Calculated properties

BaSrNH (space group R3m) by DFT-r2SCAN => electron density-of-states effective mass 3.1 mₑ, electron effective density of states (Nc) at 300 K 1.4e+20 per cm³, spacing of the two lowest CBs 0.81 eV, hole mass 4.9 mₑ, m*_DOS,h 11 mₑ, valence band effective density of states Nv at 300 K 9.4e+20 per cm³